Crystal & Space group & Case & Theory & Remark & Result \\
\hline
Pt$_{3}$Zn$_{3}$Al$_{2}$ & Pm, monoclinic & silicon incorporated on the aluminum sublattice (12-fold site), 1 in 8 & r²SCAN & - & length of lattice vector a 5.325 angstrom; lattice parameter b 4.070 angstrom; length of lattice vector c 5.349 angstrom; average of the 12 shortest interatomic distances from the doping site 2.731 angstrom; relative change in mean atomic volume -0.002 % \\
Hf$_{2}$Sn$_{2}$S$_{3}$Te$_{4}$Se & Pm, monoclinic & - & revPBE & doubtful: it includes the strain energy of another functional's geometry & ΔH$_{mix}$ relative to Hf$_{2}$Sn$_{2}$S$_{3}$Se$_{5}$ (Pm) and Hf$_{2}$Sn$_{2}$S$_{3}$Te$_{5}$ (Pm) -10.13 meV/atom \\
GaSe & - & sheet & GGA-PBEsol & - & enthalpy of formation -0.5 eV per atom \\
(11$\bar{2}$0) Al$_{3}$P$_{2}$As surface & P3m1, trigonal & 7.8 Å film & PBE+D3 & - & ionisation energy 5.4 eV \\
In$_{5}$P$_{3}$Sb$_{2}$ & I$\bar{4}$m2, tetragonal & - & GGA-PBEsol & - & lowest zone-centre optic mode frequency (negative when imaginary) 33.76 cm^-1 \\
wurtzite CdTe & P63mc & (10-10) surface, 7.9 Å film & GGA-PBEsol & - & ⟨d$_{NN}$⟩ 2.750 angstrom; film thickness (nucleus to nucleus) 5.887 angstrom; shortest nearest-neighbor distance 2.708 angstrom \\
CaF2-type nickel disilicide & - & copper incorporated on the nickel sublattice, 1 in 8 & r²SCAN & - & energy of substitution 2.0 eV \\
TaNbC$_{2}$ & P$\bar{6}$m2, hexagonal & - & RPBE & - & mean density of states in a window of roughly ±0.2 eV centred on E$_{F}$ 0.415 states/eV per atom; ⟨v$_{F}$⟩ 6.382 10⁵ m/s \\
(11$\bar{2}$0) NbMoN$_{2}$ surface & P$\bar{6}$m2, hexagonal & 8.8 Å film & GGA-PBE & - & mean density of states in a window of roughly ±0.2 eV centred on E$_{F}$ 0.392 states/eV per atom \\
In3As2P & Cmc21 & - & BLYP+D3(BJ) & - & enthalpy of formation -0.2 eV per atom \\
Pb$_{5}$S$_{3}$SeTe & R3m, rhombohedral & - & GGA-PBEsol & - & computed largest energy gap near the Fermi level 0.282 eV; computed energy separation between the highest filled and lowest empty states 0.282 eV \\
Cu2SnS3 & Cc & (010) surface, 5.6 Å film & r²SCAN & doubtful: it includes the strain energy of another functional's geometry & surface formation energy 0.5 J m-2 \\